Simulation summary

formula	symmetry	system	theory	remark	result	expt.
Heusler HfNi2Al	Fm-3m	(110) surface, 8.5 Å film	r2SCAN	-	electronic density of states near the Fermi level (within about 0.2 eV) 0.536 states/eV per atom	-
InGa2P3	C2	-	PBEsol	-	mean atomic volume 22 Å^3/atom	-
orthorhombic WRuCu₂Al₆	Amm2	(010)-oriented surface, 6.4 Å film	PBEsol	-	surface energy per unit area 1.5 J m⁻²	-
Mg3Zn4S5Se2	R3m	Sb substituting for Se (next to 4 Mg), 1 in 6	r2SCAN	-	a-axis lattice constant 3.933 angstrom; unit-cell edge length c 69.10 angstrom; average distance from the dopant site to its 4 nearest neighbors 2.719 angstrom; relative change in volume per atom 1.273 %	-
InGa3P2Sb2	C2	Sn substituting for In, 1 in 4	SCAN	-	theoretical largest gap near EF 0.432 eV; theoretical HOMO-LUMO gap 0.000 eV	-
Ta2MoRh9	P4/mmm	neutral Ta vacancy, 48-atom cell	HSE06	-	electronic density of states near the Fermi level (within about 0.4 eV) 0.438 states/eV per atom	-
trigonal FeCo₃Ni₈	P3̄1m	Au_Ni defect (next to 3 Fe and 9 Ni), 1 in 24	PBEsol	-	energy of substitution 0.7 eV	-
BaZnGe	-	thin (112̄0)-oriented layer, about 9 Å thick, with Sr for the outermost Ba	PBEsol	-	E_vac − E_VBM 3.6 eV	-
hexagonal Ta₄CN₃	P6̄m2	(112̄0)-oriented surface, 7.4 Å film	HSE06	-	electron work function 4.6 eV	-
RhPtGe2	Pmn21	Ru substituting for Rh, 1 in 8	MACE-MPA-0 (machine-learned potential)	-	energy of substitution 0.5 eV	-
monoclinic strontium titanium trioxide	P2₁/m	(010)-oriented surface, 7.7 Å film	SCAN	-	CBM depth below vacuum 1.2 eV	SrTiO3 (Pm-3m): electron affinity = 3.9 eV
cubic MgPtIn	F4̄3m	-	PBEsol	-	formation energy per atom -0.6 eV atom⁻¹	-
hexagonal Ti₃Ir₂Zn₃	P6̄2m	Zn_Ti (q = 0) defect, 24-atom cell, from the pure elements	r2SCAN	-	defect formation enthalpy ΔHf 1.2 eV	-
triclinic Pt₄SSe₅Te₂	P1	Pt_Se (q = 0) defect (site 3 of 5), 24-atom cell	HSE06	-	electronic density of states near the Fermi level (within about 0.4 eV) 0.146 states/eV per atom	-
orthorhombic SrScAgSSe₂	Cmcm	-	r2SCAN	-	mh* (harmonic average over directions) 0.448 m_e; GH 30.22 GPa; Hill-averaged Young's modulus 77.02 GPa; Poisson's ratio (Hill) 0.274; polycrystalline longitudinal sound velocity 4.342 km/s; shear sound speed (polycrystalline) 2.421 km/s	-
tetragonal VIr₈	I4/mmm	-	r2SCAN+SOC	-	electronic density of states near the Fermi level (within about 0.4 eV) 0.858 states/eV per atom	-
MoNi2Si3	Pmc21	neutral Ni vacancy (next to 3 Mo, 2 Ni and 5 Si), 24-atom cell	vdW-DF-cx	-	electronic density of states near the Fermi level (within about 0.4 eV) 0.308 states/eV per atom	-
orthorhombic CsTlCu₂Cl₄	I222	(010)-oriented surface, 7.9 Å film	HISS	-	theoretical Eg 5.1 eV	-
trigonal BeZn₂Se₂Te	P3m1	(112̄0)-oriented surface, 6.0 Å film	HSE06	-	theoretical Eg 2.7 eV	-
Nb4AlC2	Cmcm	Cd substituting for Al, 1 in 4	HISS	-	electronic density of states near the Fermi level (within about 0.4 eV) 0.314 states/eV per atom	-
RhZn2Ga	P63/mmc	-	LDA	doubtful: it includes the strain energy of another functional's geometry	formation energy per atom -0.3 eV atom⁻¹	-
tetragonal Sr₂MgAu₄Ge₃	P4̄m2	Oᵢ (q = 0) defect, 30-atom cell	r2SCAN	-	electronic density of states near the Fermi level (within about 0.4 eV) 0.354 states/eV per atom	-
tetragonal Mg₂Y₃Ag	P4/mmm	V_Ag (q = 0) defect, 24-atom cell	vdW-DF3-opt2	-	electronic density of states near the Fermi level (within about 0.4 eV) 1.076 states/eV per atom	-
Mg4In4Sn	I4/mmm	-	MACE-MPA-0 (machine-learned potential)	-	formation energy per atom -0.1 eV atom⁻¹	-